DFT-HSE06 predicts that the Ni–S complex (Niᵢ–S_Si) in Si (charge +1, spin 1/2, about C1 symmetry, nucleus: Si with 4 Si at 2.35 to 2.36 Å, 4.64 Å from the atom with the most spin) (remark: the isotropic part lacks core polarization) has a smallest-magnitude principal value of the ²⁹Si hyperfine tensor of -33.3 MHz, a median-magnitude eigenvalue of A(²⁹Si) of -34.4 MHz and a largest-magnitude principal component of A(²⁹Si) of -41.9 MHz.

DFT-HSE06 gives a Re-for-Si substitution (Re_Si) in beta-Si₃N₄ (space group P6₃/m) (charge 0, spin 1/2, about Cs symmetry, nucleus: Si with 4 N at 1.72 to 1.73 Å, 5.28 Å from the atom with the most spin, mean of 2 alike) (remark: the isotropic part lacks core polarization) a smallest-magnitude principal value of the ²⁹Si hyperfine tensor of -2.20 MHz, a median-magnitude eigenvalue of A(²⁹Si) of -2.24 MHz and a largest-magnitude principal component of A(²⁹Si) of -3.09 MHz.